r2SCAN gives the (110) surface plane of Ir<sub>5</sub>CrMg<sub>2</sub>B<sub>2</sub> [P4/mbm] (outermost layer 2 Cr, subsurface MgIr<sub>2</sub> and, on the other side, outermost layer MgIr<sub>2</sub>, subsurface B) an average surface formation energy of 2.27 J/m² and a directionally averaged mean tensile surface stress f of 3.1 N/m.